First-principles data

We ran RS-DDH on Ge_Si in HfSn2SiO8 in I-4m2 (1 out of 4) and found that its calculated widest gap in the density of states around E_F is 4.794 eV and its calculated electronic gap between occupied and empty levels is 4.794 eV. When RbH3O2 in Cc is calculated with DFT-PBEsol, the calculated widest gap in the density of states around E_F is 4.411 eV and the calculated electronic gap between occupied and empty levels is 4.411 eV. We ran GAM on InGa4P5 in I-4 and found that its calculated widest gap in the density of states around E_F is 2.044 eV and its calculated electronic gap between occupied and empty levels is 2.044 eV. When Sb substituting for Cu in delafossite YCuO2 in R-3m (1 in 7) is calculated with SOGGA11-X (remark: doubtful), the calculated widest gap in the density of states around E_F is 2.963 eV. Experimentally, undoped YCuO2 (phase not stated) has an optical gap of 3.5 eV. We ran HSE12 on V_Br⁰ in a sheet of LuH2Br (supercell size: 32 atoms) and found that its calculated widest gap in the density of states around E_F is 1.364 eV, its calculated electronic gap between occupied and empty levels is 1.364 eV, its net spin magnetisation per cell is 1 μ_B and its largest single-site spin moment (m_max) is 0.043 μ_B. We ran B3LYP on K3NaZn2Sn2 in Pm and found that its calculated widest gap in the density of states around E_F is 1.062 eV and its calculated electronic gap between occupied and empty levels is 1.062 eV. When F_Cl in RbBr2Cl in P-1 (1 out of 6) is calculated with hybrid DFT (HSE06), the calculated widest gap in the density of states around E_F is 3.511 eV and the calculated electronic gap between occupied and empty levels is 3.511 eV. When Mn_i⁰ in CoMnO3 in R-3 (supercell size: 40 atoms) is calculated with hybrid DFT (HSE06), the calculated widest gap in the density of states around E_F is 1.158 eV, the calculated electronic gap between occupied and empty levels is 1.158 eV, the net spin magnetisation per cell is 3 μ_B and the largest single-site spin moment (m_max) is 3.891 μ_B. We ran DFT (r2SCAN) on V_Na⁰ (site 2 of 2) in Na2CdSnCl6 in R3 (supercell size: 40 atoms) and found that its calculated widest gap in the density of states around E_F is 2.813 eV and its calculated electronic gap between occupied and empty levels is 0.000 eV. When Va_F⁰ in FeVP2O8F2 in P-1 (supercell size: 28 atoms) is calculated with DD-r2SCANH (remark: doubtful), the calculated widest gap in the density of states around E_F is 2.248 eV. We ran hybrid DFT (HSE06) on YBiO4 in P2/c (remark: doubtful: this method may have relaxed the cell to another structure than the given one) and found that its calculated widest gap in the density of states around E_F is 2.940 eV and its calculated electronic gap between occupied and empty levels is 2.515 eV. When Te_Rh⁰ in KRhTe2 in R-3m (supercell size: 28 atoms) is calculated with hybrid DFT (HSE06), the calculated widest gap in the density of states around E_F is 1.049 eV and the calculated electronic gap between occupied and empty levels is 0.000 eV.